Simulation summary

ordered Mg0.5Zn0.5O [Pmc2_1], Ni_{i}, ordered phase of the alloy | DD-RSH-CAM (remark: a lower state may be missing; this method missed its lab check on levels) | zero-phonon line for hole capture in charge state +1: 5.10 eV | dFC (hole capture, initial charge state +1): 1.75 eV | average phonon energy for hole capture in charge state +1: 53 meV | S (Huang–Rhys, lower bound) for h⁺ capture at q = +1: 33.0 | classical barrier for nonradiative hole capture in charge state +1: 1.60 eV | PL peak position for radiative hole capture by the +1 charge state: 3.35 eV